DFT results

crystal & case & functional & remark & result \\
\hline
CH$_3$C(CH$_2$)NC(CH$_3$)N/NiAl(110) with mixed Al/Ni termination & - & rev-vdW-DF2 & - & shortest bond from adsorbate N to surface Al 1.87 Å; shortest bond from adsorbate N to surface Ni 1.99 Å; longest C-C bond length within the adsorbate 1.50 Å; longest C-N bond length within the adsorbate 1.42 Å \\
Ta(NMe2)5 adsorbed on bare α-Al2O3(0001) & associative (non-dissociative) adsorption at 0.73 nm⁻² & r²SCAN+rVV10 & partly dissociated, with a bond stretched by over 18%; at best metastable, as a reacted form is lower in r2SCAN+rVV10 & shortest bond from adsorbate N to surface Al 1.94 Å; largest change in Ta-N bond length on adsorption 0.417 Å; largest change in C-N bond length on adsorption 0.041 Å; largest change in C-H bond length on adsorption 0.017 Å \\